DFT results

Q: What does r²SCAN give for an extra scandium atom in organosilicate glass (SiCOH) with one methyl group per three Si (charge +1, mean over cells) (remark: not checked against measurements; the glass is a bond-switching model; a saddle is unconfirmed; an electronic state is unsure)?
A: The effective migration barrier over 10 Å, measured from the lowest site is 2.79 eV.

Task: estimate the r²SCAN result for interstitial Sn in amorphous Si₄O₅N₂ (charge 0, mean over cells) (remark: not checked against measurements; a learned potential made the glass; a lower path may be missing).
Answer: effective migration barrier over 10 Å, measured from the lowest site 3.53 eV

Task: estimate the DD-PBE0 on r2SCAN geometries result for a single extra Mg atom in B- and P-containing silicate glass (BPSG) with 3 B and 2 P per 14 Si (charge 0, mean over cells) (remark: not checked against measurements; the glass is a bond-switching model; a lower path may be missing).
Answer: effective migration barrier over 10 Å, measured from the lowest site 2.88 eV

Q: What does r2SCAN+rVV10 on r2SCAN geometries give for one Fe atom dissolved in the fluorosilicate dielectric (SiOF) with 7% F (charge +1, mean over cells) (remark: not checked against measurements; the glass is a bond-switching model)?
A: The effective migration barrier over 10 Å, measured from the lowest site is 0.57 eV.

Q: What does DD-PBE0 on r2SCAN geometries give for an extra Co atom in amorphous ZrO2 (charge +1, mean over cells) (remark: not checked against measurements; a learned potential made the glass)?
A: The effective migration barrier over 10 Å, measured from the lowest site is 2.08 eV.

Q: What does HSE06 on r2SCAN geometries give for interstitial Ir in amorphous TiSi₂O₆ (charge 0, mean over cells) (remark: not checked against measurements; a learned potential made the glass)?
A: The effective migration barrier over 10 Å, measured from the lowest site is 1.98 eV.

Q: What does PBEsol on r2SCAN geometries give for interstitial Nb in amorphous Si₃N₄ (charge 0, mean over cells) (remark: not checked against measurements; a learned potential made the glass; an electronic state is unsure; the guest binds to a flaw of the glass in some cells; a lower path may be missing)?
A: The effective migration barrier over 10 Å, measured from the lowest site is 4.48 eV.

Q: What does r2SCAN+rVV10 on r2SCAN geometries give for interstitial Mo in amorphous Ta₃N₅ (charge 0, mean over cells) (remark: not checked against measurements; a learned potential made the glass; charge or spin leaves the guest in some cells; a saddle is unconfirmed)?
A: The effective migration barrier over 10 Å, measured from the lowest site is 3.66 eV.

Q: What does PBEsol on r2SCAN geometries give for interstitial Na in amorphous GeSe (charge +1, mean over cells) (remark: not checked against measurements; a learned potential made the glass)?
A: The effective migration barrier over 10 Å, measured from the lowest site is 0.66 eV.

Q: What does PBEsol on r2SCAN geometries give for sp²-bonded amorphous BN with a single Y interstitial (charge +1, mean over cells) (remark: not checked against measurements; the glass is a bond-switching model; may be too low, as a lower state was found; a lower path may be missing; the glass settles at the lowest site, which raises the barrier)?
A: The effective migration barrier over 10 Å, measured from the lowest site is 3.70 eV.

Q: What does DD-PBE0 on r2SCAN geometries give for interstitial Ir in amorphous Ta₃N₅ (charge +1, mean over cells) (remark: not checked against measurements; a learned potential made the glass; a lower path may be missing)?
A: The effective migration barrier over 10 Å, measured from the lowest site is 2.48 eV.

Q: What does r²SCAN give for an interstitial Sr in PSG, P/Si = 0.125 (charge +2, mean over cells) (remark: not checked against measurements; the glass is a bond-switching model)?
A: The effective migration barrier over 10 Å, measured from the lowest site is 1.95 eV.

Task: estimate the r²SCAN result for an extra Rh atom in amorphous SiO₂ with one OH group per six Si (charge 0, mean over cells) (remark: not checked against measurements; the glass is a bond-switching model; a lower path may be missing).
Answer: effective migration barrier over 10 Å, measured from the lowest site 1.62 eV

Q: What does r2SCAN+rVV10 on r2SCAN geometries give for an extra Ag atom in amorphous SiO2 with one OH group to six Si (charge +1, mean over cells) (remark: not checked against measurements; the glass is a bond-switching model)?
A: The effective migration barrier over 10 Å, measured from the lowest site is 0.68 eV.

Q: What does PBEsol on r2SCAN geometries give for an interstitial Ni in PSG, P/Si = 0.125 (charge +1, mean over cells) (remark: not checked against measurements; the glass is a bond-switching model)?
A: The effective migration barrier over 10 Å, measured from the lowest site is 1.22 eV.

Task: estimate the r2SCAN+rVV10 on r2SCAN geometries result for interstitial Rh in amorphous Al₂SiO₅ (charge +1, mean over cells) (remark: not checked against measurements; a learned potential made the glass; an electronic state is unsure).
Answer: effective migration barrier over 10 Å, measured from the lowest site 1.77 eV

Q: What does PBEsol on r2SCAN geometries give for one additional Ge atom in an H-free amorphous SiOC network with 9% C (charge 0, mean over cells) (remark: not checked against measurements; the glass is a bond-switching model)?
A: The effective migration barrier over 10 Å, measured from the lowest site is 2.85 eV.

Task: estimate the DD-PBE0 on r2SCAN geometries result for an extra Ca atom in amorphous sp²-bonded BN (charge 0, mean over cells) (remark: not checked against measurements; the glass is a bond-switching model; the guest binds to a flaw of the glass in some cells; a lower path may be missing).
Answer: effective migration barrier over 10 Å, measured from the lowest site 2.78 eV

Q: What does HSE06 on r2SCAN geometries give for interstitial Ni in amorphous La₂Si₂O₇ (charge +1, mean over cells) (remark: not checked against measurements; a learned potential made the glass; may be too low, as a lower state was found; a lower path may be missing)?
A: The effective migration barrier over 10 Å, measured from the lowest site is 1.77 eV.

Task: estimate the HSE06 on r2SCAN geometries result for interstitial Pd in amorphous Si₃N₄ (charge 0, mean over cells) (remark: not checked against measurements; a learned potential made the glass; the guest binds to a flaw of the glass in some cells; the glass settles at the lowest site, which raises the barrier).
Answer: effective migration barrier over 10 Å, measured from the lowest site 2.66 eV